{"formula": "Ba3GaO5", "sg": "I4/mcm", "xc": "Boltzmann equation in r²SCAN", "average phonon linewidth-to-frequency ratio at room temperature from the Boltzmann transport equation with r2SCAN [%]": 10.47}